Simulation summary

We ran ωB97X-D3(BJ) on gaseous 4-ClC6H4NH2 (name: 4-chloroaniline) and found that its Hirshfeld charge on the NH2 group is 0.05 e, its least positive Hirshfeld charge on one C atom that bears no H is -0.02 e, its most positive Hirshfeld charge on one C atom that bears no H is 0.04 e, its least positive Hirshfeld charge on one CH group is -0.01 e, its most positive Hirshfeld charge on one CH group is 0.01 e and its Hirshfeld charge on the Cl atom is -0.06 e.
When gaseous 4-FC6H4NH2⁺ (doublet, cation of: 4-fluoroaniline) is calculated with ωB97X-D3(BJ), the Hirshfeld charge on the NH2 group is 0.34 e, the least positive Hirshfeld charge on one C atom that bears no H is 0.11 e, the most positive Hirshfeld charge on one C atom that bears no H is 0.16 e, the Hirshfeld charge on each CH group is 0.10 e, the Hirshfeld charge on the F atom is -0.01 e and the Hirshfeld spin population on the NH2 group is 0.29.